Crystal, Space group, Functional, E_f [eV atom⁻¹], observed
RuIr3B, R3m, r2SCAN, -0.08, -
cubic rubidium sulfide, -, r2SCAN, -1.21, formation enthalpy = -83.2 kcal/mol (298 K)
Na2PdAg3, "R-3m, no. 166", PBE, -0.14, -
ScTaC2, "Fd-3m, no. 227", r2SCAN, -0.83, -